Computed values

An O atom (neighbours Ga at 1.88 Å (which has 4 O), In at 2.18 Å (5 O), In at 2.25 Å (4 O), In at 2.34 Å (5 O); 2.6 Å from the defect) at an O vacancy (charge 0; the missing O was bonded to 3 In; nearest metals In at 1.9 Å, In at 2.0 Å, In at 2.6 Å, Ga at 2.7 Å and Ga at 3.2 Å) in In-Ga-Zn oxide (amorphous, 2:1:3 metal atomic ratio) (convolved with a 1 eV broadening function, energies calibrated on the observed peak of ZnO) was studied in r2SCAN with half a core hole (remark: not checked against measurements; a learned potential made the glass), where its peak cross-section of the O K-edge absorption (1st of 5 peaks) equals 0.79 Mb, its peak cross-section of the O K-edge absorption (2nd of 5 peaks) equals 0.85 Mb, its peak cross-section of the O K-edge absorption (3rd of 5 peaks) equals 1.02 Mb, its peak cross-section of the O K-edge absorption (4th of 5 peaks) equals 0.79 Mb and its peak cross-section of the O K-edge absorption (5th of 5 peaks) equals 0.45 Mb.
Within LAK with a full core hole on r2SCAN geometries, an O atom (neighbours Zn at 1.92 Å (which has 4 O), Zn at 1.97 Å (4 O), Ga at 1.99 Å (5 O), Zn at 2.08 Å (4 O)) in amorphous gallium zinc oxide with an atomic Ga:Zn ratio of 1:5 (quenched structure 1, no defects, broadening of 1 eV, energy axis shifted so the ZnO peak matches experiment) (remark: not checked against measurements; a learned potential made the glass) is found to have a peak cross-section of the O K-edge absorption (1st of 3 peaks) of 0.98 Mb, a peak cross-section of the O K-edge absorption (2nd of 3 peaks) of 0.88 Mb and a peak cross-section of the O K-edge absorption (3rd of 3 peaks) of 0.70 Mb.
An O atom (neighbours Ga at 1.86 Å (which has 4 O), Ga at 1.90 Å (4 O), Zn at 2.03 Å (4 O), Zn at 2.27 Å (4 O)) in a-InGaZnO4 (low density, 5.24 g/cc) (quenched structure 7, no defects, broadening of 1 eV, energy axis shifted so the ZnO peak matches experiment) was studied in r2SCAN with a full core hole (remark: not checked against measurements; a learned potential made the glass), where its peak cross-section of the O K-edge absorption (1st of 3 peaks) equals 1.46 Mb, its peak cross-section of the O K-edge absorption (2nd of 3 peaks) equals 1.00 Mb and its peak cross-section of the O K-edge absorption (3rd of 3 peaks) equals 0.36 Mb.
An O atom (neighbours Ga at 1.86 Å (which has 5 O), Ga at 1.89 Å (6 O), Ga at 1.94 Å (5 O)) in amorphous indium gallium oxide with an atomic In:Ga ratio of 1:2 (quenched structure 2, no defects, broadening of 1 eV, energy axis shifted so the ZnO peak matches experiment) was studied in r2SCAN with half a core hole (remark: not checked against measurements; a learned potential made the glass), where its peak cross-section of the O K-edge absorption (1st of 2 peaks) equals 1.08 Mb and its peak cross-section of the O K-edge absorption (2nd of 2 peaks) equals 1.32 Mb.
An O atom (neighbours Zn at 1.99 Å (which has 3 O), In at 2.13 Å (5 O), In at 2.25 Å (6 O), In at 2.41 Å (5 O); 2.51 Å from the defect) at an O vacancy (charge 0; the missing O was bonded to 2 In and 2 Zn; nearest metals Zn at 1.6 Å, Zn at 1.7 Å, In at 2.0 Å, In at 2.3 Å and Ga at 3.3 Å) in In-Ga-Zn oxide (amorphous, 5:1:3 metal atomic ratio) (convolved with a 1 eV broadening function, energies calibrated on the observed peak of ZnO) was studied in r2SCAN with a full core hole (remark: not checked against measurements; a learned potential made the glass; the structure isn't a minimum in HSE06), where its peak cross-section of the O K-edge absorption (1st of 3 peaks) equals 0.76 Mb, its peak cross-section of the O K-edge absorption (2nd of 3 peaks) equals 0.91 Mb and its peak cross-section of the O K-edge absorption (3rd of 3 peaks) equals 0.40 Mb.
Within LAK with a full core hole on r2SCAN geometries, an O atom (neighbours Ga at 1.90 Å (which has 4 O), Zn at 2.01 Å (4 O), In at 2.08 Å (5 O), Zn at 2.18 Å (5 O)) in In-Ga-Zn oxide (amorphous, 5:1:6 metal atomic ratio) (quenched structure 5, no defects, broadening of 1 eV, energy axis shifted so the ZnO peak matches experiment) (remark: not checked against measurements; a learned potential made the glass) is found to have a peak cross-section of the O K-edge absorption (1st of 2 peaks) of 1.12 Mb and a peak cross-section of the O K-edge absorption (2nd of 2 peaks) of 0.58 Mb.
An O atom (neighbours Ga at 1.84 Å (which has 4 O), Zn at 1.96 Å (4 O), In at 2.16 Å (5 O)) in In-Ga-Zn oxide (amorphous, 1:3:6 metal atomic ratio) (quenched structure 7, no defects, broadening of 1 eV, energy axis shifted so the ZnO peak matches experiment) was studied in r2SCAN with a full core hole (remark: not checked against measurements; a learned potential made the glass), where its peak cross-section of the O K-edge absorption (1st of 2 peaks) equals 1.11 Mb and its peak cross-section of the O K-edge absorption (2nd of 2 peaks) equals 0.97 Mb.
An O atom (neighbours Zn at 2.02 Å (which has 4 O), In at 2.10 Å (5 O), In at 2.14 Å (4 O), In at 2.19 Å (6 O)) in amorphous In-Zn oxide (In:Zn = 2:1) (defect-free, quenched sample 6, 1 eV broadening, energy scale calibrated to ZnO's measured peak) was studied in LAK with a full core hole on r2SCAN geometries (remark: not checked against measurements; a learned potential made the glass), where its peak cross-section of the O K-edge absorption (1st of 2 peaks) equals 1.00 Mb and its peak cross-section of the O K-edge absorption (2nd of 2 peaks) equals 0.89 Mb.
Within r2SCAN with a full core hole, an O atom (of a hydroxyl; neighbours Ga at 1.99 Å (which has 5 O), Ga at 2.01 Å (6 O), In at 2.31 Å (6 O); H at 1.022 Å; 1.02 Å from the defect) at interstitial H (charge +1; as a hydroxyl; nearest metals Ga at 2.4 Å, Ga at 2.4 Å, Ga at 2.4 Å, In at 2.8 Å and In at 2.9 Å) in amorphous indium gallium oxide with an atomic In:Ga ratio of 2:1 (convolved with a 1 eV broadening function, energies calibrated on the observed peak of ZnO) (remark: not checked against measurements; a learned potential made the glass) is found to have a peak cross-section of the O K-edge absorption (1st of 2 peaks) of 0.84 Mb and a peak cross-section of the O K-edge absorption (2nd of 2 peaks) of 1.22 Mb.
An O atom (neighbours Ga at 1.85 Å (which has 4 O), Zn at 1.99 Å (4 O), In at 2.10 Å (5 O); 2.66 Å from the defect) at an O vacancy (charge 0; the missing O was bonded to 1 In, 1 Ga and 2 Zn; nearest metals Ga at 1.5 Å, Zn at 1.5 Å, Zn at 2.3 Å, In at 2.7 Å and Ga at 3.4 Å) in In-Ga-Zn oxide (amorphous, 1:3:2 metal atomic ratio) (convolved with a 1 eV broadening function, energies calibrated on the observed peak of ZnO) was studied in r2SCAN with a full core hole (remark: not checked against measurements; a learned potential made the glass), where its peak cross-section of the O K-edge absorption (1st of 3 peaks) equals 1.14 Mb, its peak cross-section of the O K-edge absorption (2nd of 3 peaks) equals 0.83 Mb and its peak cross-section of the O K-edge absorption (3rd of 3 peaks) equals 0.78 Mb.
Within r2SCAN with a full core hole, an O atom (neighbours Zn at 2.05 Å (which has 5 O), In at 2.14 Å (5 O), In at 2.17 Å (6 O), In at 2.17 Å (5 O); 3.39 Å from the defect) at an O vacancy (charge +2; the missing O was bonded to 3 In and 1 Zn; nearest metals Zn at 1.3 Å, In at 2.3 Å, In at 2.4 Å, In at 2.9 Å and Zn at 3.2 Å) in amorphous indium zinc oxide with an atomic In:Zn ratio of 5:1 (convolved with a 1 eV broadening function, energies calibrated on the observed peak of ZnO) (remark: not checked against measurements; a learned potential made the glass; includes a lasting rearrangement of the glass) is found to have a peak cross-section of the O K-edge absorption (1st of 3 peaks) of 0.79 Mb, a peak cross-section of the O K-edge absorption (2nd of 3 peaks) of 0.97 Mb and a peak cross-section of the O K-edge absorption (3rd of 3 peaks) of 0.61 Mb.
Within r2SCAN with a full core hole, an O atom (of a hydroxyl; neighbours Ga at 1.90 Å (which has 4 O), Ga at 2.04 Å (5 O); H at 0.982 Å; 0.98 Å from the defect) at interstitial H (charge +1; as a hydroxyl; nearest metals Ga at 2.3 Å, Ga at 2.4 Å, Ga at 2.6 Å, Zn at 2.6 Å and Ga at 3.1 Å) in amorphous Ga-Zn oxide (Ga:Zn = 5:1) (1 eV broadening, energy scale calibrated to ZnO's measured peak) (remark: not checked against measurements; a learned potential made the glass) is found to have a peak cross-section of the O K-edge absorption (1st of 2 peaks) of 1.73 Mb and a peak cross-section of the O K-edge absorption (2nd of 2 peaks) of 0.47 Mb.